Computed values

We ran the RPA on the spins' coupling (on r2SCAN+U's orbitals) on FeCrO3 in R3c and found that its energy of antiparallel relative to parallel spins in the random phase approximation is -131 meV per magnetic atom.